First-principles data

According to DFT-PBEsol, ordered MgS₀.₆Se₀.₄(010) [Cm] (d_slab = 6.1 Å) has a mean distance to the nearest neighbour of 2.415 Å, a distance between the film's outermost nuclei of 4.467 Å and a shortest distance between two atoms of 2.363 Å.
According to DFT-r2SCAN, a neutral missing Si atom (VSi) in Mg₂O₄Si [Fd3̄m] (supercell of 28 atoms) has a mean outward shift of the defect site's first shell of neighbours of 0.660 Å and a largest shift of a host atom of 0.701 Å.
According to CHGNet 0.3.0 (machine-learned potential), AlBN₂(112̄0) [P3m1] (d_slab = 4.3 Å) has a surface energy of 0.68 J/m².
At the DFT-PBEsol level, Hf₅Zr(112̄0) [P6̄m2] (d_slab = 6.3 Å) (remark: doubtful) shows a density of states within about 0.2 eV of the Fermi level of 1.036 states/eV per atom.
At the DFT-PBEsol level, Co₂NiSi₆(112̄0) [P3̄m1] (d_slab = 7.5 Å) shows a density of states within about 0.2 eV of the Fermi level of 0.515 states/eV per atom.
At the DFT-HSE06 level, a two-dimensional crystal of ordered MoSe₀.₂₅S₁.₂₅Te₀.₅ (remark: doubtful: it includes the strain energy of another functional's geometry) shows an energy of mixing from Mo2S3Te and Mo2Se3Te as such sheets of 2.869 meV/atom.
According to DFT (LDA), a (001) film of MoGe2 (about 12 Å thick) has a work function of 4.67 eV.
At the DFT-PBEsol level, antiperovskite Ca₃NP [Pnma] shows an energy of formation of -1.14 eV per atom.